DFT results

Task: estimate the r²SCAN+rVV10 result for a surface Cu atom (bonded to H and O, and to C of the adsorbate; 0.6 Å below the adsorbate-free surface's top heavy atom) beside reacted AlEt3 (split into C4H10Al (on Cu and O) and C2H5O (with O from the slab, with no bond to the surface)) on clean (111) surface of Cu₂O (coverage = 0.81/nm2) (remark: another termination may be more stable; the surface is metastable, as it has a lower form; other products may be lower).
Answer: r(Cu-H) 1.80 Å, r(Cu-O) 1.86 Å and Cu(surface)-C(adsorbate) bond distance 2.23 Å